CsAlSb4Si2Se12 (space group P-42c) by r²SCAN+rVV10 => density 4.67 g/cm³, energy above competing phases 30 meV/atom, cohesive energy 3.43 eV/atom
Sr2Mg2Sb2Te (space group R-3m) by r²SCAN+rVV10 => volume 32.0 Å³ per atom
SiB2CP2 (space group Cmc21) by HSE06+D3 => net magnetic moment 0.00 μB per atom
AlB2P3 (space group Cc) by DFT (r2SCAN) => net magnetic moment 0.00 μB per atom
Li6MgO4 (space group Cmcm) by DFT (r2SCAN) => shear modulus 61 GPa, Young's modulus 147 GPa
AlTi2Nb26S48 (space group P-31m) by DFT (r2SCAN) (remark: the magnetic order is undecided) => net magnetic moment 0.02 μB per atom
Co2GaGe (space group Fm-3m) by DFT (r2SCAN) => shear modulus 56 GPa, Young's modulus 152 GPa
Ni3GeSb (space group Pnma) by DFT (r2SCAN) => net magnetic moment 0.00 μB per atom
ScHf8TiN12 (space group P2/m) by DFT (r2SCAN) => bulk modulus 225 GPa
SrLaYScO5Cl (space group Pcca) by r²SCAN+rVV10 => formation energy -3.62 eV per atom
Ta17C9N10(20-5) (space group C2/m) by DFT (r2SCAN) => surface energy 1.57 J/m²
OsSi2(001) (space group C2/m) by DFT (r2SCAN) => work function 5.01 eV
Sr4Ta6O19 (space group I23) by r²SCAN+rVV10 => density 6.99 g/cm³, cohesive energy 7.12 eV/atom
Rh2In2Sn (space group P3m1) by DFT (PBEsol) => net magnetic moment 0.00 μB per atom
Cs2Ba3Mo3Re2O20 (space group I-42d) by DFT (r2SCAN) => volume 18.4 Å³ per atom
Cu3GaP2 (space group I-42d) by HSEsol => volume 14.3 Å³ per atom
PaCo2Ga (space group Fm-3m), (331) surface by DFT (r2SCAN) (remark: perhaps lowered by a distortion) => surface energy 1.37 J/m²
Cs2WO4 (space group Cmcm) by r²SCAN+rVV10 => volume 24.3 Å³ per atom
α-BeCl2 (space group Ibam), Li on Be's site by the study of a defect (r²SCAN+rVV10, against HSE06's band edges, with one trapped carrier's self-interaction removed) => defect's formation energy in mid-gap, under the growth that favours it 0.18 eV
Na3AuGa4Si8O24 (space group P2) by DFT (r2SCAN) => formation energy -2.55 eV per atom
TiV2Ru2 (space group I4/mmm) by DFT (r2SCAN) => volume 13.7 Å³ per atom
CsKBa5Nb8O26 (space group P4/mmm) by DFT (r2SCAN) => mean surface energy of the equilibrium shape 0.35 J/m², share of the equilibrium shape on its main form of face 73 %, flatness of the equilibrium shape 4.91, elongation of the equilibrium shape 1, sphericity of the equilibrium shape 0.62, formation energy of a 5 nm particle -2.968 eV per atom
Na6(BO4)(BO3) (space group P-1), (1-10) face by DFT (r2SCAN) (remark: perhaps lowered by a distortion) => surface energy 0.50 J/m²
Sr3Pd3AlH12 (space group R-3m) by DFT (r2SCAN) => volume 11.3 Å³ per atom
ZrBe2 (space group P6/mmm) by the RPA on formation and cohesion (on r²SCAN's orbitals) (remark: from hcp Zr) => formation energy by the RPA -0.20 eV per atom
Ag31SbO16N16S8 (space group P1) by r²SCANh => volume 15.1 Å³ per atom
Ta15C13 (space group R-3m) by DFT (r2SCAN) => volume 11.7 Å³ per atom
Ca7Ge2S6 (space group R-3m) by DFT (r2SCAN) => formation energy -2.06 eV per atom
Zr5N6 (space group Cmcm) by DFT (r2SCAN) => shear modulus 112 GPa, Young's modulus 289 GPa
AcCu2Si2 (space group I4/mmm) by DFT (r2SCAN) => shear modulus 67 GPa, Young's modulus 166 GPa
AsSe2 (space group P21/c) by hybrid DFT (HSE06) => calculated least direct gap 1.85 eV
Se4O7 (space group P21) by G0W0@r²SCAN => calculated excess of the least direct gap over the band gap by G0W0, before the exciton 0.10 eV